Task: estimate the r2SCAN+U, scaled to measurement result for ZnInAlO$_{4}$ (P2/m).
Answer: Mn⁴⁺ R-line energy (r²SCAN+U) 1.90 eV

Task: estimate the r2SCAN+U, scaled to measurement result for monoclinic lithium metatitanate (ion: Mn4+).
Answer: Mn⁴⁺ R-line energy (r²SCAN+U) 1.79 eV

Task: estimate the r2SCAN+U, scaled to measurement result for LaZrTaO$_{6}$ (P312).
Answer: Mn⁴⁺ R-line energy (r²SCAN+U) 1.86 eV